DFT results

Compound; Symmetry; Theory; Result
CsK2ZnH5; I4/mcm, #140; r²SCAN; "mean Bader charge (Cs) 0.76 e; mean Bader charge (K) 0.81 e; mean Bader charge (Zn) 0.60 e; mean Bader charge (H) -0.60 e"
Zr2Nb2Pd; I4/mmm, #139; r²SCAN; "mean Bader charge (Zr) 1.10 e; mean Bader charge (Nb) -0.33 e; mean Bader charge (Pd) -1.52 e"
Pt7ZnBi2P2; I4/mmm, #139; r²SCAN; "mean Bader charge (Pt) -0.40 e; mean Bader charge (Zn) 0.82 e; mean Bader charge (Bi) 0.69 e; mean Bader charge (P) 0.31 e"
Sc2Fe3Si; P63/mmc, #194; r²SCAN; "mean Bader charge (Sc) 1.46 e; mean Bader charge (Fe) -0.62 e; mean Bader charge (Si) -1.06 e"